First-principles data

DFT (PBEsol) predicts that Bi5GaHg2 (space group No. 8) has a mean distance from the Ga site to its 8 nearest neighbours of 3.202 Å.